Simulation summary

Crystal	Space group	Case	Method	Result
triclinic C17H17O2N	P-1, triclinic	-	r2SCAN+D4	enthalpy of formation -0.12 eV per atom
orthorhombic Tl2MoF5	Pnma, orthorhombic	-	r2SCAN+U	mean atomic volume 17.7 Å3/atom
Mn2FeTaO6	R3	(0001) surface	r2SCAN	E_surf 0.89 J/m2
Ca6Zn2N	Fm-3m	(311) surface	r2SCAN	work function 2.84 eV